First-principles data

[r2SCAN] Co3AuSi6 (R-3m): absorption cross section per unit volume of a small sphere in water from 400 to 700 nm = 17 μm²/μm³, absorption cross section per unit volume of a small sphere in water from 700 to 1350 nm = 6.7 μm²/μm³
[r2SCAN] La2Ni4GaSb3 (P-4m2): absorption cross section per unit volume of a small sphere in water from 400 to 700 nm = 17 μm²/μm³, absorption cross section per unit volume of a small sphere in water from 700 to 1350 nm = 8.8 μm²/μm³
[r2SCAN] CaPdPtGa2 (P4/nmm): absorption cross section per unit volume of a small sphere in water from 400 to 700 nm = 28 μm²/μm³, absorption cross section per unit volume of a small sphere in water from 700 to 1350 nm = 4.3 μm²/μm³
[r2SCAN] TiNb2Mo (P4/mmm): absorption cross section per unit volume of a small sphere in water from 400 to 700 nm = 12 μm²/μm³, absorption cross section per unit volume of a small sphere in water from 700 to 1350 nm = 4.4 μm²/μm³